Task: estimate the DFT (r2SCAN) result for the (0001) surface of W2Ni15AlSb2 [R-3m] (slab: large).
Answer: H adsorption energy (r2SCAN) -0.49 eV, Cl adsorption energy (r2SCAN) -1.06 eV and difference in adsorption energies (H minus Cl) at the r²SCAN level 0.57 eV